First-principles data

When Cl at the Σ11(113)[1-10] STGB in bcc Mo (areal solute density 1.01 atoms/nm²) is calculated with RPBE (remark: the same calculation in r2SCAN missed its lab check), the lowest segregation energy E_seg,min with respect to the most stable solute site in bulk Mo (negative if bound) is -2.20 eV.